Calculated properties

formula; system; functional; remark; result
gas-phase reaction Al(CH3CH(CH2)CH3)2(hfac) → Al(CH3CH(CH2)CH3)(hfac)(CH3) + CH3CHCH2; hfac: hexafluoroacetylacetonate; r²SCAN-D4//PBE0-D3(BJ); not checked against measurements; 298 K enthalpy of reaction 77.5 kJ/mol
gas-phase reaction InH2(SiMe3) → InH + SiHMe3; -; ωB97M(2)//PBE0-D3(BJ); not checked against measurements; molar enthalpy of reaction, Δ_rH_m, at 298 K 9.9 kJ/mol
the gas-phase reaction Ti(N(CH3)2)4 + Si(NH2)4 → Ti(NHSi(NH2)3)(N(CH3)2)3 + HN(CH3)2; "second reactant: a molecular model of an amino group; surface modeled: silicon nitride"; r²SCAN-D4//ωB97X-D3(BJ); "not checked against measurements; the new group bends back onto the metal, which a surface may not allow"; H(products) − H(reactants) at 298 K -6.4 kJ/mol
gas-phase reaction CH3CH(CH3)OH → CH3CHOH + CH3; -; r²SCAN-D4//PBE0-D3(BJ); not checked against measurements; 298 K enthalpy of reaction 324.3 kJ/mol
gas-phase reaction AlH2(hfac) → AlH2 + hfac; hfac: hexafluoroacetylacetonate; rev-vdW-DF2//PBE0-D3(BJ); not checked against measurements; 298 K enthalpy of reaction 555.6 kJ/mol
gas-phase reaction Al(tBu)3 + H2O → Al(tBu)2(OH) + isobutane; -; CCSD(T)//PBE0-D3(BJ); not checked against measurements; molar enthalpy of reaction, Δ_rH_m, at 298 K -172.0 kJ/mol
gas-phase reaction Sr(C5Me5)2 + H2O → Sr(C5Me5)(OH) + C5Me5H; -; PBE0-D3(BJ); not checked against measurements; "molar enthalpy of reaction, Δ_rH_m, at 298 K 47.5 kJ/mol; molar reaction entropy Δ_rS_m at 298 K and 1 bar 26 J/(mol K)"
the gas-phase reaction MoHCp(CO)3 → MoH(CO)3 + Cp; -; r²SCAN+rVV10//PBE0-D3(BJ); not checked against measurements; 298 K enthalpy of reaction 472.8 kJ/mol
gas-phase reaction GaBr3 + H2O → GaBr2(OH) + HBr; -; ωB97M(2)//PBE0-D3(BJ); not checked against measurements; molar enthalpy of reaction, Δ_rH_m, at 298 K 60.6 kJ/mol
gas-phase reaction WOCl → WCl + O; -; r²SCAN+rVV10//PBE0-D3(BJ); not checked against measurements; 298 K enthalpy of reaction 733.4 kJ/mol
gas-phase reaction RuCl3 → RuCl2 + Cl; -; RPBE//PBE0-D3(BJ); "not checked against measurements; spin-orbit coupling is treated only roughly"; 298 K enthalpy of reaction 258.3 kJ/mol
gas-phase reaction GeH3I → GeH2 + HI; -; CCSD(T)//PBE0-D3(BJ); not checked against measurements; molar enthalpy of reaction, Δ_rH_m, at 298 K 220.8 kJ/mol